Calculated properties

SevenNet-0 (machine-learned potential) predicts that Ti<sub>2</sub>CoAl<sub>3</sub> (R-3m) has an atomic volume of 14.9 Å³/atom.

r2SCAN gives ZrRuSe (F-43m) (on the lattice of ZrRuTe) a mean nearest-neighbour distance of 2.724 Å and a mean bond length between the Se site and its 4 nearest neighbours of 2.724 Å.

optB86b-vdW gives HfSiC<sub>2</sub> (Pmn2<sub>1</sub>) (remark: doubtful: it includes the strain energy of another functional's geometry) an E<sub>form</sub> of -0.27 eV/atom.

HSE06 gives AgBiF<sub>4</sub> (I4<sub>1</sub>/amd) a calculated lowest direct band-gap energy E<sub>dir</sub> of 5.011 eV.